DFT results

* bare (-111) surface of monoclinic ZrO2, surface Zr atom (bonded to 6 O, and to Si of the adsorbate; 1.1 Å below the adsorbate-free surface's top heavy atom) beside the adsorbed product of the step SiCl3* → SiCl2* + Cl* (earlier: Si2Cl6 dissociates at its bond to SiCl3; SiCl3 = trichlorosilyl), adsorbate coverage of 0.75 per nm²: PBEsol ΔSCF on r2SCAN+rVV10 geometries (remark: its lab check passed, but had no case like this; the product may have lower forms; less sure for a transition metal in a compound) XPS chemical shift of Zr 3d5/2 from the substrate component -0.42 eV